Simulation summary

With r2SCAN+rVV10, we obtain for ScRu₂P₂ [I4/mmm] a density of electronic states g(E) within roughly 0.2 eV on either side of the Fermi level of 0.372 states/eV per atom.